{"compound": "NaInTe2", "space_group": "R-3m", "method": "DFT-PBEsol", "heat of formation [eV per atom]": -0.5}
{"compound": "NbW3", "space_group": "Immm", "method": "SevenNet-0 (machine-learned potential)", "heat of formation [eV per atom]": -0.2}
{"compound": "TaAsO5", "space_group": "P4/n", "method": "r²SCAN+D3(BJ)-ATM", "heat of formation [eV per atom]": -2.2}
{"compound": "Ga5P2As2Sb", "space_group": "R3m", "method": "DFT-HSE06", "heat of formation [eV per atom]": -0.4}
{"compound": "InAlTe3", "space_group": "Cmc21", "method": "BEEF-vdW", "heat of formation [eV per atom]": -0.3}
{"compound": "CaZrGe2O7", "space_group": "C2", "method": "DFT-r2SCAN", "heat of formation [eV per atom]": -2.7}
{"compound": "W8Al3C", "space_group": "P422", "method": "DFT-HSE06", "heat of formation [eV per atom]": 0.3}
{"compound": "BaIrGa2", "space_group": "R-3m", "method": "DFT-PBEsol", "heat of formation [eV per atom]": -0.5}
{"compound": "In2Ga2AsP2Sb", "space_group": "P2", "method": "DFT-PBEsol", "heat of formation [eV per atom]": -0.2}
{"compound": "Ba3Sn2O7", "space_group": "Cmmm", "method": "optB88-vdW", "remark": "doubtful: it includes the strain energy of another functional's geometry", "heat of formation [eV per atom]": -2.5}
{"compound": "Ca2AgAu3In2", "space_group": "P-4m2", "method": "MACE-MPA-0 (machine-learned potential)", "heat of formation [eV per atom]": -0.5}
{"compound": "Li2Mg2SbP", "space_group": "P4mm", "method": "SCAN", "heat of formation [eV per atom]": -0.6}